We ran r²SCAN+rVV10 on Mg2Ti2Se5 (P21/m) and found that its ρ_calc is 4.87 g/cc, its formation energy with respect to competing phases is 66 meV per atom and its E_coh is 4.35 eV atom⁻¹.

When Cu2 Se1 (P4212) is calculated with r²SCAN+rVV10, the ρ_calc is 6.38 g/cc, the formation energy with respect to competing phases is 59 meV per atom, the E_coh is 3.75 eV atom⁻¹ and the density of states at the Fermi level is 0.02 per eV per atom. Experiment gives Cu2 Se1 (phase not stated) a density of 6.8 g/cm³ and a cohesive energy of 3.34 eV per atom (heats of formation).

We ran r2SCAN on Al1 Mg2 Nb1 O6 (R3) and found that its ρ_calc is 4.37 g/cc, its formation energy with respect to competing phases is 52 meV per atom and its E_coh is 6.09 eV atom⁻¹.

We ran PBEsol on Al2 Mn4 Mo1 Ta1 (P4/mmm) and found that its ρ_calc is 9.02 g/cc, its formation energy with respect to competing phases is 35 meV per atom and its density of states at the Fermi level is 0.78 per eV per atom.

When Ag1 Ba1 Ta1 (P-3m1) is calculated with r2SCAN, the ρ_calc is 7.08 g/cc, the formation energy with respect to competing phases is 71 meV per atom, the E_coh is 4.40 eV atom⁻¹ and the density of states at the Fermi level is 0.76 per eV per atom.

We ran r²SCAN+rVV10 on Nb2 Se5 Ta1 (C2/m) and found that its ρ_calc is 7.33 g/cc, its formation energy with respect to competing phases is 109 meV per atom, its E_coh is 5.32 eV atom⁻¹ and its density of states at the Fermi level is 0.48 per eV per atom.

When C4 Sc1 Ta3 W1 Zr1 (R3m) is calculated with r2SCAN, the ρ_calc is 11.51 g/cc, the formation energy with respect to competing phases is 47 meV per atom, the E_coh is 7.90 eV atom⁻¹ and the density of states at the Fermi level is 0.32 per eV per atom.

When C1 O4 Ti1 (C2) is calculated with r²SCAN+rVV10, the ρ_calc is 2.65 g/cc, the formation energy with respect to competing phases is 36 meV per atom and the E_coh is 6.35 eV atom⁻¹.

We ran HSE06 on Cu3 Li1 Mn5 O12 (I212121) and found that its ρ_calc is 5.28 g/cc and its formation energy with respect to competing phases is 82 meV per atom.

We ran r²SCAN+U on Al1 Fe1 O6 Rh2 (P-6m2) and found that its ρ_calc is 6.24 g/cc.

When Cd4 Co1 Mo12 O48 Zn7 (P1) is calculated with r²SCAN+U, the ρ_calc is 4.73 g/cc and the formation energy with respect to competing phases is 30 meV per atom.

When cubic HgF2 is calculated with r2SCAN, the ρ_calc is 9.28 g/cc, the formation energy with respect to competing phases is -220 meV per atom and the E_coh is 2.35 eV atom⁻¹. Measurements on it find a cohesive energy of 2.25 eV per atom (heats of formation).

We ran r2SCAN on Cs3PrN2 (P-421m) and found that its ρ_calc is 2.50 g/cc, its formation energy with respect to competing phases is 187 meV per atom and its density of states at the Fermi level is 0.71 per eV per atom.

We ran r²SCAN+rVV10 on As2 Te1 Zr2 (Pnma) and found that its ρ_calc is 6.95 g/cc, its formation energy with respect to competing phases is 106 meV per atom, its E_coh is 5.18 eV atom⁻¹ and its density of states at the Fermi level is 0.12 per eV per atom.

When Ir1 Pt1 S5 Zr1 (R-3m) is calculated with r²SCAN+rVV10, the ρ_calc is 7.09 g/cc, the formation energy with respect to competing phases is 167 meV per atom, the E_coh is 5.22 eV atom⁻¹ and the density of states at the Fermi level is 0.25 per eV per atom.

We ran r²SCAN+rVV10 on Sc2SbTe5 (P-3m1) and found that its ρ_calc is 5.64 g/cc, its formation energy with respect to competing phases is 45 meV per atom and its E_coh is 3.86 eV atom⁻¹.

When SiP2N4S (Pc) is calculated with r²SCAN+rVV10, the ρ_calc is 2.88 g/cc, the formation energy with respect to competing phases is 42 meV per atom and the E_coh is 4.90 eV atom⁻¹.

We ran r²SCAN+U on Mg1 Ni1 O4 Zr1 (P1) and found that its ρ_calc is 5.13 g/cc and its formation energy with respect to competing phases is 96 meV per atom.

We ran r²SCAN+U on O6 Pd1 V2 Zn1 (P2/m) and found that its ρ_calc is 5.52 g/cc, its formation energy with respect to competing phases is 232 meV per atom and its density of states at the Fermi level is 0.19 per eV per atom.

When La1 O6 Ti3 (C2/c) is calculated with r²SCAN+U, the ρ_calc is 5.19 g/cc and the formation energy with respect to competing phases is 24 meV per atom.

We ran r2SCAN on Al1 Cu5 O4 (P-3m1) and found that its ρ_calc is 6.00 g/cc, its formation energy with respect to competing phases is 81 meV per atom and its E_coh is 4.58 eV atom⁻¹.

We ran r2SCAN on VNiC (Pma2) and found that its ρ_calc is 6.92 g/cc, its formation energy with respect to competing phases is 58 meV per atom, its E_coh is 5.99 eV atom⁻¹ and its density of states at the Fermi level is 0.67 per eV per atom.

We ran r2SCAN on KBa2Nb2MoO9 (Cmcm) and found that its ρ_calc is 6.10 g/cc, its formation energy with respect to competing phases is -9 meV per atom and its E_coh is 6.15 eV atom⁻¹.

When W2MoN5 (C2221) is calculated with r2SCAN, the ρ_calc is 9.52 g/cc, the E_coh is 5.93 eV atom⁻¹ and the density of states at the Fermi level is 0.10 per eV per atom.